Computed values

Within PBEsol, monoclinic ordered Ta0.5Nb0.5Bi (Pc) is found to have an energy relative to the composition-weighted average of NbBi and TaBi in their I41md forms of -2.257 meV per atom.